[hybrid DFT (HSE06)] Mg2Ag2Ga2Se5I (P1, No. 1), close dopant pair: calculated widest gap near the Fermi level = 0.956 eV, calculated gap between filled and empty levels = 0.956 eV
[r2SCAN+rVV10] InGaAl2P4 (I-42m), (100) surface, 8.4 Å film: electron affinity = 4.36 eV
[DFT-PBEsol] SrMg2SnSi (I4mm, No. 107): volume = 24.8 Å³/atom
[DFT-PBEsol] Ti2AlN (R3m, No. 160): density of states within about 0.4 eV of the Fermi level = 0.448 states/eV per atom
[DFT-PBEsol] (010)-oriented Ca3Zn2As4 surface (C2/m, No. 12), 8.2 Å thick film: work function = 3.69 eV
[SevenNet-l3i5 (machine-learned potential)] hafnium lead carbide MAX phase, nitrogen-on-carbon substitution, 1 out of 8: substitution energy = -1.36 eV
[DFT (r2SCAN)] La2YGa6 (R-3m, No. 166): density of states within about 0.4 eV of the Fermi level = 0.440 states/eV per atom, shear modulus (Hill average) = 57.44 GPa, Young's modulus (Hill average) = 137.5 GPa, energy of mixing from LaGa2 and YGa2 in the P6/mmm structure = 11.39 meV/atom, Poisson's ratio (Hill average) = 0.197, longitudinal speed of sound in a polycrystal = 4.906 km/s
[TM] WMoSSe3 (P21/m, No. 11): hole mass (harmonic mean over directions) = 0.950 m_e